Calculated properties

ωB97M-V//r2SCAN+rVV10 run on OH-terminated α-cristobalite SiO2(101) (4.9 single silanols/nm²), etch step (*NH)3SiF + HF(g) + H2O(g) → (*NH)2SiF2 + *NH2 + H2O(g) (HF breaking the Si-N back bond, with H2O as the proton's relay; NH in place of three of the site's O neighbours), 1.63 nm² surface cell (remark: not checked against measurements) finished: initial-state coadsorption energy E_coads for both molecules (negative values indicate binding) = -1.19 eV, lowest reaction energy found among the sites, separated reactants to separated products = -0.67 eV, ΔE_rxn (separated reactants → adsorbed products, before desorption) = -1.04 eV